First-principles data

According to r2SCAN+D4, the Sb4TeSe2(10-11) surface (space group R-3m, #166) has a work function Φ of 4.64 eV.
At the DFT (r2SCAN) level, Pr3NiGa (space group Pmc21, #26) shows a G of 16 GPa and an elastic modulus (E) of 43 GPa.